DFT results

When Au5 Cu1 Sn6 (P-3m1) is calculated with MACE-MPA-0 (machine-learned potential) (remark: without LO-TO splitting), the ω<sub>max</sub>(Γ) is 186 1/cm.
When a sheet of BN (Fmm2) (3 layers) is calculated with rev-vdW-DF2 (remark: without LO-TO splitting), the ω<sub>max</sub>(Γ) is 1351 1/cm.
We ran PET-OMat-S (machine-learned potential) on AgCuSn (I4/mmm) (remark: without LO-TO splitting) and found that its ω<sub>max</sub>(Γ) is 168 1/cm.
We ran GGA-PBEsol on Al2 Ga1 In1 Sb4 (Cm) (remark: without LO-TO splitting) and found that its ω<sub>max</sub>(Γ) is 312 1/cm.
We ran GGA-PBE on Co2 Pd1 Pt1 (Pmmm) (remark: without LO-TO splitting) and found that its ω<sub>max</sub>(Γ) is 216 1/cm.
When Ba1 Br1 P1 Yb1 (R3m) is calculated with GGA-PBE (remark: without LO-TO splitting), the ω<sub>max</sub>(Γ) is 229 1/cm.
When HfSiC2 (P3m1) is calculated with PET-MAD-S 1.6+D3(BJ) (machine-learned potential) (remark: without LO-TO splitting), the ω<sub>max</sub>(Γ) is 874 1/cm.
We ran PET-MAD-S 1.6 (machine-learned potential) on Ag3 Br2 I1 (I4/mmm) (remark: without LO-TO splitting) and found that its ω<sub>max</sub>(Γ) is 126 1/cm.
We ran GGA-PBEsol on Ir1 O4 Sn1 (I4<sub>1</sub>md) (remark: without LO-TO splitting) and found that its ω<sub>max</sub>(Γ) is 762 1/cm.
When Cd3 Hg2 S4 Se1 (R3m) is calculated with MACE-MPA-0+D3(BJ) (machine-learned potential) (remark: without LO-TO splitting), the ω<sub>max</sub>(Γ) is 282 1/cm.
When HfSn2S4Se2 (Cm) is calculated with PET-OMAD-S+D3(BJ) (machine-learned potential) (remark: without LO-TO splitting), the ω<sub>max</sub>(Γ) is 322 1/cm.
We ran SevenNet-0 (machine-learned potential) on Ga3Al2AsSb4 (Imm2) (remark: without LO-TO splitting) and found that its ω<sub>max</sub>(Γ) is 304 1/cm.
When Na3Pb2 (Cmmm) is calculated with LDA (remark: without LO-TO splitting), the ω<sub>max</sub>(Γ) is 165 1/cm.
We ran GGA-PBEsol on Cu1 S2 Zn1 (P3m1) (remark: without LO-TO splitting) and found that its ω<sub>max</sub>(Γ) is 328 1/cm.
We ran PET-OMat-S (machine-learned potential) on C4 Si3 Ta1 (P3m1) (remark: without LO-TO splitting) and found that its ω<sub>max</sub>(Γ) is 844 1/cm.
We ran LDA on In2PSb (P3m1) (remark: without LO-TO splitting) and found that its ω<sub>max</sub>(Γ) is 300 1/cm.
We ran PBE+D3(BJ) on Mo1 O4 W1 (Cm) (remark: without LO-TO splitting) and found that its ω<sub>max</sub>(Γ) is 710 1/cm.
We ran PBE+D3 on Bi1 S1 Sb1 Te2 (C2/m) (remark: without LO-TO splitting) and found that its ω<sub>max</sub>(Γ) is 214 1/cm.
We ran PET-OMAD-S (machine-learned potential) on Al2 As3 Ga1 In3 P3 (Cm) (remark: without LO-TO splitting) and found that its ω<sub>max</sub>(Γ) is 409 1/cm.
We ran PET-OMat-S (machine-learned potential) on Hg1 Mg2 Te5 Zn2 (R3m) (remark: without LO-TO splitting) and found that its ω<sub>max</sub>(Γ) is 269 1/cm.
We ran PET-MAD-S 1.6 (machine-learned potential) on Cd2 I1 P1 (P3m1) (remark: without LO-TO splitting) and found that its ω<sub>max</sub>(Γ) is 306 1/cm.
We ran PET-OMat-S (machine-learned potential) on CdGeN2 (P3m1) (remark: without LO-TO splitting) and found that its ω<sub>max</sub>(Γ) is 795 1/cm.
We ran GGA-PBE on Cs1 K1 Te3 (Cmc2<sub>1</sub>) (remark: without LO-TO splitting) and found that its ω<sub>max</sub>(Γ) is 147 1/cm.
When IrPd3 (P-3m1) is calculated with PET-OMat-S (machine-learned potential) (remark: without LO-TO splitting), the ω<sub>max</sub>(Γ) is 205 1/cm.
We ran PBE+D3(BJ) on In2 S1 Se1 (P-3m1) (remark: without LO-TO splitting) and found that its ω<sub>max</sub>(Γ) is 275 1/cm.
When Sc4AlN5 (I4/m) is calculated with PET-OMAD-S (machine-learned potential) (remark: without LO-TO splitting), the ω<sub>max</sub>(Γ) is 603 1/cm.
We ran GGA-PBEsol on As1 Fe2 I1 (P-6m2) (remark: without LO-TO splitting) and found that its ω<sub>max</sub>(Γ) is 311 1/cm.
When MgHgS2 (R3m) is calculated with GGA-PBE (remark: without LO-TO splitting), the ω<sub>max</sub>(Γ) is 316 1/cm.
We ran PET-OMat-S (machine-learned potential) on Ni2GeSi (Pmc21) (remark: without LO-TO splitting) and found that its ω<sub>max</sub>(Γ) is 362 1/cm.
When Nb1 P2 Ta1 (Imm2) is calculated with PET-OMat-S (machine-learned potential) (remark: without LO-TO splitting), the ω<sub>max</sub>(Γ) is 382 1/cm.
When Ga5PAs4 (R3m) is calculated with PET-MAD-S 1.6 (machine-learned potential) (remark: without LO-TO splitting), the ω<sub>max</sub>(Γ) is 356 1/cm.
We ran PET-OMat-S (machine-learned potential) on Ir4Pd (C2/m) (remark: without LO-TO splitting) and found that its ω<sub>max</sub>(Γ) is 200 1/cm.